DFT results

hydroxylated rutile SnO2(110) with 4.7 terminal and 4.7 bridging OH groups per nm², reaction O-H* + SnCl4 → O-SnCl3* + HCl (first ligand exchange), in-plane supercell area 1.29 nm² / r²SCAN+rVV10 (remark: sensitive to the slab's thickness) / length of the newly formed Sn-O bond in the product: 2.03 angstrom